Simulation summary

Br4K2Pb (#65) by r2SCAN+rVV10 shifted to the HSE06 gap → onset of direct absorption at 1 per μm 4.35 eV, theoretical onset above band gap 0.26 eV, onset of direct absorption at 10 per μm 4.99 eV, direct absorption at 589 nm 0.00 per μm, efficiency of an ideal solar cell 0.5 μm thick by direct absorption 0.0 %
GeMg3N (#221) by DFT (r2SCAN) → reflectance (450 nm) 23 %, reflectance (550 nm) 13 %, reflectance (633 nm) 34 %, reflectance (650 nm) 39 %